Q: What does r2SCAN+rVV10 give for the band of the antisymmetric Si-H stretch of SiH3 bonded to Ge (2 modes per cell) at the reacting site after the step SiH4(g) → SiH3* + H* (at the two atoms of one dimer (bare Si and bare Ge)) on otherwise H-covered Si(001)-2×1 (2.4 nm² cell) (remark: not checked against measurements; this method's intensities are noisy on Si and Ge, and weak ones by twofold or more; the product may have lower forms)?
A: The I_IR per cell (E ⊥ surface) is 12 km/mol.

Task: estimate the GGA-PBEsol result for the band of the O-H stretch of OH bonded to Si (one mode per cell) at the reacting site after the step O-HfCl3* + H2O → O-HfCl2(OH)* + HCl (earlier: HfCl4 binds at O-H and loses Cl as HCl) on α-cristobalite SiO2(101) with 4.9 single silanols per nm² (1.6 nm² cell) (remark: not checked against measurements; the product may have lower forms).
Answer: I_IR per cell (E ⊥ surface) 6.6 km/mol